Simulation summary

formula, system, method, remark, result
H-covered Si(001)-2×1, "reaction GeH2(g) + H* → GeH3* (insertion in a surface bond) at a surface Si atom, 2.36 nm² cell", transition-state theory on ωB97M-V//r2SCAN+rVV10 with a CCSD(T) cluster correction, not checked against measurements, log10 of the rate coefficient in s⁻¹ for crossing the barrier out of the adsorbed state at 400 °C 11.1; log10 of the rate coefficient in s⁻¹ for crossing the barrier out of the adsorbed state at 600 °C 11.7; log10 of the rate coefficient in s⁻¹ for crossing the barrier out of the adsorbed state at 800 °C 12.1; log10 of the rate coefficient in s⁻¹ for crossing the barrier out of the adsorbed state at 1000 °C 12.3
a-SiO2 with a surface Si-CH3 concentration of 4.1 × 10¹⁴ cm⁻², "etch step (*O)3Si(CH3) + HF(g) + HF(g) → (*O)2SiF(CH3) + *OH + HF(g) (HF breaking the Si-O back bond, with a second HF as the proton's relay), at the Si atom initially coordinated to three O at 1.62, 1.64 and 1.67 Å and one C at 1.85 Å, breaking the 1.62 Å bond, 1.45 nm² supercell", transition-state theory on RPBE//r2SCAN+rVV10, r2SCAN+rVV10 missed its lab check on barriers; may include the release of crowding strain; one patch of a glass that a learned potential made; one site of one small amorphous model, common logarithm of the rate coefficient in s⁻¹ for crossing the barrier from the adsorbed state at 25 °C -4.9; common logarithm of the rate coefficient in s⁻¹ for crossing the barrier from the adsorbed state at 250 °C 1.9; common logarithm of the rate coefficient in s⁻¹ for crossing the barrier from the adsorbed state at 600 °C 5.4
Cl/Si(001)-(2×1), "reaction Si2H6(g) + Cl* → SiH3* + SiH3Cl(g) (exchange with a surface group; the two bonds swap partners) at a surface Ge atom next to Si, in-plane supercell area 2.36 nm²", transition-state theory on HSE06-D3(BJ)//r2SCAN+rVV10, not checked against measurements, log10 of the rate coefficient in s⁻¹ for crossing the barrier out of the adsorbed state at 800 °C 0.9
"4H-SiC(0001), with one OH on each top Si atom", "reaction O-H* + Hf(NMe2)4 → O-Hf(NMe2)3* + HNMe2 (first ligand exchange), in-plane supercell area 0.98 nm²", transition-state theory on rev-vdW-DF2//r2SCAN+rVV10, r2SCAN+rVV10 missed its lab check on barriers; a barrierless path may exist; a lower path may exist; on the hexagonally stacked one of this polytype's two terraces, log10 of the rate coefficient in s⁻¹ for crossing the barrier out of the adsorbed state at 100 °C 11.1; log10 of the rate coefficient in s⁻¹ for crossing the barrier out of the adsorbed state at 200 °C 11.5; log10 of the rate coefficient in s⁻¹ for crossing the barrier out of the adsorbed state at 300 °C 11.7; log10 of the rate coefficient in s⁻¹ for crossing the barrier out of the adsorbed state at 400 °C 11.9
"hydroxylated β-Ga2O3(010), with 5.8 terminal OH and 5.8 bridging OH per nm²", "reaction O-GaMe2* → O-Ga(CH2)* + CH4 (hydrogen transfer between ligands; following O-H* + GaMe3 → O-GaMe2* + CH4; the grafted Ga is bonded to one O and one OH of the surface), 1.37 nm² cell", transition-state theory on rev-vdW-DF2//r2SCAN+rVV10, not checked against measurements; a lower path may exist; other bonds change too, "log k (base 10, s⁻¹), 100 °C -18.9; log k (base 10, s⁻¹), 200 °C -12.1; log k (base 10, s⁻¹), 300 °C -7.7; log k (base 10, s⁻¹), 400 °C -4.6"
amorphous Si3N4 with 4.3 NH2 and 4.3 NH per nm², "reaction N-H* + HfCl4 → N-HfCl3* + HCl (first ligand exchange), 1.16 nm² cell", transition-state theory on RPBE//r2SCAN+rVV10, r2SCAN+rVV10 missed its lab check on barriers; a lower path may exist; its edge-sharing tetrahedra may be unusually reactive; one patch of a glass that a learned potential made; the products lie above the transition state, log10 of the rate coefficient in s⁻¹ for crossing the barrier out of the adsorbed state at 100 °C 0.0; log10 of the rate coefficient in s⁻¹ for crossing the barrier out of the adsorbed state at 200 °C 2.8; log10 of the rate coefficient in s⁻¹ for crossing the barrier out of the adsorbed state at 300 °C 4.7; log10 of the rate coefficient in s⁻¹ for crossing the barrier out of the adsorbed state at 400 °C 6.0